First-principles data

β-Si3N4(0001) with 6.0 OH and 6.0 NH per nm², one impact of a neutral 50 eV Ar atom, incident along the normal, aimed at a point 0.1 Å from the highest Si atom, on a line that passes 0.96 Å from O 1.2 Å above the top and 1.84 Å from H 1.1 Å above the top, slab at 0 K, depths below the host's highest atom, negative above it by r2SCAN molecular dynamics (remark: one trajectory, not a mean) → projectile's kinetic energy 39.1 fs into the simulation 3.04 eV, projectile's kinetic energy 73.5 fs into the simulation 2.96 eV, projectile's kinetic energy 89.3 fs into the simulation 3.35 eV, projectile's kinetic energy 104.4 fs into the simulation 3.51 eV, projectile's kinetic energy 134.1 fs into the simulation 3.60 eV
amorphous SiO2 with 4.1 Si-CH3 per nm², one impact of a neutral 15 eV Ar atom, incident along the normal, aimed at a point 0.1 Å from the highest Si atom, on a line that passes 1.28 Å from H 1.7 Å above the top and 1.40 Å from C 0.8 Å above the top, slab at 0 K, depths below the host's highest atom, negative above it by r2SCAN molecular dynamics (remark: the total energy wasn't well conserved; one trajectory, not a mean; a learned potential made the glass) → projectile's kinetic energy 46.3 fs into the simulation 2.28 eV, projectile's kinetic energy 68.8 fs into the simulation 2.17 eV, projectile's kinetic energy 86.8 fs into the simulation 2.71 eV, projectile's kinetic energy 104.5 fs into the simulation 2.72 eV, projectile's kinetic energy 139 fs into the simulation 2.75 eV, projectile's kinetic energy 155.5 fs into the simulation 2.76 eV